Computed values

When ordered Mg0.5Zn0.5Ti [P4mm] is calculated with r2SCAN (remark: doubtful), the 300 K electron mean free path is 2.749 nm. When SrPtSb [P-6m2] is calculated with PBEsol, the 300 K electron mean free path is 5.703 nm.